orthorhombic Pd3Pt3Sc2 (Pmmm, #47); DFT-PBEsol; ΔEf -0.96 eV atom⁻¹
HfTi7B4N4 (Cm); PET-OMat-S (machine-learned potential); ΔEf -1.34 eV atom⁻¹
orthorhombic HgBeGe2P4 (Ama2, #40); DFT-r2SCAN; ΔEf -0.11 eV atom⁻¹
cubic PtIrMnMg (F-43m, #216); DFT-PBEsol (remark: not the ground state); ΔEf -0.31 eV atom⁻¹
tetragonal Rh8Fe2NbZrMg4 (I4/mmm, #139); DFT-r2SCAN (remark: doubtful: it includes the strain energy of another functional's geometry); ΔEf -0.58 eV atom⁻¹
monoclinic KSe3 (C2, #5); RPA@r²SCAN (remark: doubtful: it includes the strain energy of another functional's geometry); ΔEf -0.55 eV atom⁻¹
Hf2PdSi2 (C2/m); DFT-PBEsol; ΔEf -0.93 eV atom⁻¹
CsCuTlBi (R3m); DFT (LDA); ΔEf -0.09 eV atom⁻¹
tetragonal SnZnNa2Te4 (I-4, #82); vdW-DF-C09 (remark: doubtful: it includes the strain energy of another functional's geometry); ΔEf -0.44 eV atom⁻¹
trigonal Fe2In2STe3 (P3m1, #156); DFT (LDA) (remark: doubtful: it includes the strain energy of another functional's geometry); ΔEf 0.08 eV atom⁻¹
monoclinic TlTeS (P2_1/c, #14); DFT-PBEsol; ΔEf -0.04 eV atom⁻¹
cubic AlNi4Nb (F-43m, #216); DFT-HSE06; ΔEf -0.20 eV atom⁻¹
orthorhombic WTiO5 (Pmc2_1, #26); DFT-PBEsol; ΔEf -2.40 eV atom⁻¹
Fe4InGaN2 (P-6m2); DFT-r2SCAN (remark: doubtful); ΔEf 0.13 eV atom⁻¹
tetragonal W2Zr3 (I4/mmm, #139); r²SCAN+SOC; ΔEf 0.25 eV atom⁻¹
rhombohedral PdAg6 (R-3, #148); DFT-PBEsol; ΔEf -0.03 eV atom⁻¹